Calculated properties

thermal ALD of Rh on Rh(100) using Rh(CH2CHCH2)(CO)2 and NH3, doses: 10 Pa for 2 s then 100 Pa for 10 s, with 5 s purges
functional: a mean-field microkinetic model on RPBE//rev-vdW-DF2 (worse than guessing on published processes)
remark: this model missed its lab check; the model has no sink for the precursor's carbon, so any that stays limits growth; saturation is unsure, as dense layers rebuild the surface; no growth of Rh, with solid C favoured; that may be false, as this functional puts deposition too far uphill
net number of Rh atoms deposited per unit area per cycle at 100 °C: 0.00 atoms/nm²
net number of Rh atoms deposited per unit area per cycle at 200 °C: 0.00 atoms/nm²
net number of Rh atoms deposited per unit area per cycle at 300 °C: 0.00 atoms/nm²
net number of Rh atoms deposited per unit area per cycle at 400 °C: 0.00 atoms/nm²